According to r2SCAN meta-GGA, a (11-1)-oriented surface of yttrium aluminum tungsten oxide (Y24Al7WO48) (P1) has a γ_surf of 1.10 J/m².